DFT results

hybrid DFT (HSE06) predicts that the Mg_Zn-F_i complex in InGaZnO4 (space group P2/m) (Ga and Zn ordered in rows, charge 0, spin 1/2, about C1 symmetry, nucleus: Zn with 5 O at 1.96 to 2.08 Å, 2.08 Å from the atom with the most spin) (remark: a lower, rearranged state exists; the isotropic part lacks core polarization) has a ⁶⁷Zn HFC tensor eigenvalue of least magnitude of -22.0 MHz, a ⁶⁷Zn principal hyperfine coupling constant (intermediate in magnitude) of -25.0 MHz and a ⁶⁷Zn HFC tensor eigenvalue of greatest magnitude of -26.9 MHz.
hybrid DFT (HSE06) predicts that the Vac_Zn-H_i complex in ZnO (charge +1, spin 1, about Cs symmetry, nucleus: Zn with 4 O at 1.94 to 2.01 Å, 2.01 Å from the atom with the most spin, mean of 2 alike, the higher in isotropic coupling's size of 2 such) (remark: the isotropic part lacks core polarization) has a ⁶⁷Zn HFC tensor eigenvalue of least magnitude of -8.21 MHz, a ⁶⁷Zn principal hyperfine coupling constant (intermediate in magnitude) of -8.99 MHz and a ⁶⁷Zn HFC tensor eigenvalue of greatest magnitude of -11.4 MHz.
hybrid DFT (HSE06) gives the Zn_Si-Vac_Si complex in Si (charge -1, spin 1/2, about Cs symmetry, nucleus: Zn with 6 Si at 2.72 to 2.78 Å, part of the defect, 2.78 Å from the atom with the most spin) (remark: the isotropic part lacks core polarization) a ⁶⁷Zn HFC tensor eigenvalue of least magnitude of -42.1 MHz, a ⁶⁷Zn principal hyperfine coupling constant (intermediate in magnitude) of -46.3 MHz and a ⁶⁷Zn HFC tensor eigenvalue of greatest magnitude of -48.4 MHz.